Computed values

AgRhSe2 in C2/m by r²SCAN → mean Bader atomic volume of silver 22.8 Å³, mean Bader atomic volume of rhodium 15.3 Å³, mean Bader atomic volume of selenium 22.5 Å³
C10H16O2 in P21 by r²SCAN+rVV10 → splitting of the top two valence bands 0.00 eV
Co3Ru in P63/mmc by r²SCAN → D_calc 9.92 g/cc
Li2PbPuSe4 in P2/m by r²SCAN → separation of the two highest valence bands in the VBM spin channel 0.00 eV